We ran SevenNet-l3i5 (machine-learned potential) on In₅NP₃As in Imm2 (uniaxially strained by -1% along [100]) and found that its min. optical phonon freq. at Γ (imag. as negative) is 52.13 cm⁻¹.
We ran r²SCAN on Ag₃VSe₄ in P4̄3m and found that its volume per atom is 29.2 Å^3/atom.
When In3As2Sb in Cmc21 is calculated with GGA-PBEsol (remark: without LO-TO splitting), the highest optical phonon frequency at Γ is 214 cm⁻¹.
When Ag₃LuBr₆ in R3 (at the lattice parameters of Na₃LuBr₆) is calculated with GGA-PBEsol (remark: without LO-TO splitting), the highest optical phonon frequency at Γ is 161 cm⁻¹.
We ran PET-OMat-S (machine-learned potential) on Pt₂AgGa₂ in P3̄m1 (remark: without LO-TO splitting) and found that its highest optical phonon frequency at Γ is 192 cm⁻¹.
When Sc₃Co₂PdAg₃Zn₃ in Imm2 is calculated with HSE (remark: doubtful), the volume per atom is 16.6 Å^3/atom.
When wurtzite CdS in P63mc (-1.5% uniaxial strain along [1-100], other dimensions held) is calculated with GGA-PBEsol, the calculated Eg is 1.08 eV. Measurements on unstrained CdS (wurtzite, P63mc) find a band gap of 2.41 eV (300 K).
We ran optB88-vdW on ZrTaV10 in C2/m (remark: doubtful: it includes the strain energy of another functional's geometry) and found that its E_form is 0.08 eV per atom.